Calculations on Au2WSe in R-3m with GGA-PBEsol yield a lowest optical phonon at the zone centre (negative if imaginary) of 25.01 cm⁻¹.

With RPA@r2SCAN, we obtain for RbInBiH in P3m1 an energy of formation of -0.28 eV per atom.

With PET-MAD-S 1.6+D3(BJ) (machine-learned potential), we obtain for Ga4Al4Se7S in P3m1 (+4.5% biaxial strain in the (0001) plane) an energy relative to the unstrained cell of 33.56 meV/atom and a mean in-plane stress, positive in tension of 4.594 GPa.

With SevenNet-l3i5 (machine-learned potential), we obtain for CuAgSn₆ in R3̄ an elastic constant C44 of 5.95 GPa, a Poisson's ratio (Hill average) of 0.444, a longitudinal speed of sound in a polycrystal of 2.829 km/s, a transverse speed of sound in a polycrystal of 0.899 km/s and an elastic Debye temperature of 103.8 K.

With r²SCAN, we obtain for KGeO₂H in Cmcm a mean electron mass of 2.27 electron masses.

With MACE-MPA-0 (machine-learned potential), we obtain for RuPd₃ in Pm3̄m a bulk modulus of 183 GPa.

Calculations on YO3 in Cmcm with SCAN yield a density of states within about 0.2 eV of the Fermi level of 0.154 states/eV per atom.

Calculations on FeCo₄Ni₂ in R3m with SevenNet-0 (machine-learned potential) yield a bulk modulus of 223 GPa.